## Rb4SSe(11-20) surface (space group No. 166), thickness t = 5.5 Å
HSE06 results
ionization potential: 3.56 eV

## Sc2Te3(010) surface (space group No. 71), thickness t = 11.5 Å
HSE06 results
ionization potential: 5.54 eV

## CdHfF6, (001) film, ~8 Å thick
r²SCAN results
ionization potential: 10.37 eV

## BaScAuTe3(010) surface (space group No. 11), thickness t = 13.0 Å
r²SCAN results
ionization potential: 4.79 eV

## Fe2HfF8 (space group I-42m), (110) surface, 3.5 Å film
r²SCAN+rVV10 results
remark: doubtful: the cell isn't fully relaxed
ionization potential: 6.48 eV

## BaSiF6 (space group R-3m), (11-20) surface, 3.6 Å film
PBEsol results
ionization potential: 8.45 eV

## Al2O3(001) surface (space group No. 14), thickness t = 7.5 Å
HSE12s results
ionization potential: 8.13 eV

## LiNbO3-type MgTiO3 (space group R3c), (11-20) surface, 10.1 Å film
r²SCAN results
ionization potential: 7.29 eV